{"compound": "Hf1 O2", "space_group": "P2_1/c, #14", "system": "baddeleyite lattice, a < b < c, β = 100°, 1D strain perpendicular to the (001) planes, laterally clamped", "method": "r2SCAN", "interatomic distance of the most elongated Hf-O neighbor pair at 7.5% strain in tension [Å]": 2.533, "interatomic distance of the most elongated Hf-O neighbor pair at 9% strain in tension [Å]": 3.258}